[MACE-MPA-0 (machine-learned potential)] Mg3HfZr2N6 in C2/m: shear modulus (Hill average) = 112.8 GPa, Young's modulus (Hill average) = 275.4 GPa, highest zone-centre vibration of the computed cell = 594.3 cm⁻¹, Poisson's ratio (Hill average) = 0.221, longitudinal speed of sound in a polycrystal = 7.116 km/s, transverse speed of sound in a polycrystal = 4.259 km/s
[PET-OMAD-S (machine-learned potential)] Ge₉Si₅ in R3m: shear modulus (Hill average) = 43.83 GPa, Young's modulus (Hill average) = 109.4 GPa, elastic constant C11 = 138.0 GPa, elastic constant C12 = 44.19 GPa, elastic constant C13 = 34.81 GPa, elastic constant C33 = 146.0 GPa